With r2SCAN meta-GGA, we obtain for hexagonal cadmium monosulfide (CdS) [P6<sub>2</sub>22, hexagonal] a net magnetic moment μ of 0.00 Bohr magnetons per atom.